Simulation summary

| Compound | Symmetry | System | Theory | Remark | Result |
|---|---|---|---|---|---|
| CuAu-I ordered In0.5Ga0.5As | P-4m2, tetragonal | +1.5% uniaxial strain along [110] | PET-MAD-S 1.6 (machine-learned potential) | without LO-TO splitting | top zone-centre optical mode 238 cm^-1 |
| GaAl2As3 | P3m1, trigonal | +0.5% biaxial strain in the (0001) plane | revPBE+D3(BJ) | - | strain energy per atom 0.532 meV per atom; average in-plane stress (tensile positive) 0.820 GPa |